| Formula | Symmetry | Case | Theory | Remark | Result | expt. |
|---|---|---|---|---|---|---|
| Ca | Im-3m | - | r²SCAN | the lattice has imaginary phonons at 295 K in one or more functionals | unit cell dimension a 4.4239 Å | a = 4.48 Å (β, bcc, high-temperature phase) |
| layered hexagonal (held flat) GaN with Y on 33.3% of the cation sites | - | clamped to the wurtzite phase's (0001) plane at +3% biaxial strain, one quasi-random Ga32Y16N48 cell | r2SCAN+rVV10 | not checked against measurements | a-axis length 3.499 Å; lattice constant c 4.880 Å | - |
| Ti2Cd | I4/mmm | - | GGA-PBEsol | - | unit cell dimension a 2.820 Å; lattice parameter c 13.285 Å | a = 2.865, c = 13.42 Å (MoSi2 type) |
| Hf0.5Zr0.5O2 (polar orthorhombic, No. 29) doped with Nb on 12.5% of cation sites and N on 6.25% of anion sites | - | stress-free, one quasi-random Hf14Zr14Nb4O60N4 cell | r²SCAN | not checked against measurements | a-axis length 5.259 Å; b lattice parameter 5.030 Å; lattice constant c 5.071 Å | - |
| polar Pca2₁ phase of HfO2 with 3.12 cat.% Ba and compensating vacancies on 1.56% of O sites | - | (001) film at -3% biaxial strain, one quasi-random Hf31BaO63 cell | r2SCAN+rVV10 | not checked against measurements | a-axis length 5.095 Å; b lattice parameter 4.869 Å; lattice constant c 5.175 Å | - |
| wurtzite AlN with Mg on 8.33% of the cation sites and Hf on 8.33% of the cation sites | - | (0001) film at -2% biaxial strain, one quasi-random Al40Mg4Hf4N48 cell | r2SCAN+rVV10 | not checked against measurements | a-axis length 3.108 Å; lattice constant c 5.071 Å | - |
| anatase TiO2 with 1 Si for Ti in 8 formula units | - | (101) film at -2% biaxial strain, space group Cm, the ideal anatase cell's axes | DFT-LDA | not checked against measurements | unit-cell dimension a 3.735 Å; b-axis lattice constant 3.627 Å; lattice parameter c 9.346 Å; V/f.u. 31.61 Å^3; largest absolute difference between a cell angle and 90° 2.6 deg | - |
| HfRhSi | Pnma | axes b < a < c | r²SCAN | - | unit cell dimension a 6.487 Å; b lattice parameter 3.899 Å; lattice parameter c 7.410 Å | - |
| polar orthorhombic (Pca21) HfO2 with Y on 6.25% of the cation sites and Nb on 6.25% of the cation sites | - | (001) film at -2% biaxial strain, one quasi-random Hf28Y2Nb2O64 cell | r²SCAN | not checked against measurements | a-axis length 5.152 Å; b lattice parameter 4.942 Å; lattice constant c 5.138 Å | - |
| BaZrO3 crystallized in a perovskite lattice | - | (001) film at +3% biaxial strain, space group Ima2, pseudocubic axes a ≤ b | GGA-PBEsol | not checked against measurements | unit-cell dimension a 4.303 Å; b-axis lattice constant 4.303 Å; lattice parameter c 4.107 Å; V/f.u. 76.06 Å^3; ⟨B–X–B⟩ angle (B = octahedral cation, X = bridging anion) 171.0 deg | - |
| InTaS2 | P-6m2, no. 187 | - | GGA-PBEsol | - | unit cell dimension a 3.273 Å; lattice parameter c 8.724 Å | - |
| B1-phase AlN with B occupying 16.7% of cation sites | - | stress-free, one quasi-random Al40B8N48 cell | DFT-LDA | not checked against measurements | a-axis length 4.015 Å | - |